Computed values

| crystal | space group | case | method | result | observed |
|---|---|---|---|---|---|
| PbCdTe2 | R3m | 2D sheet, 3 layers | PBE+D3(BJ) | nearest-neighbor distance averaged over all atoms 2.887 angstrom; thickness d from the bottommost to the topmost atom 22.10 angstrom; average interlayer distance d 8.365 angstrom | - |
| D022 TiAl3 | - | - | MACE-MPA-0 (machine-learned potential) | ΔE_f -0.41 eV/atom | formation enthalpy = -142.3 kJ/mol (γ) |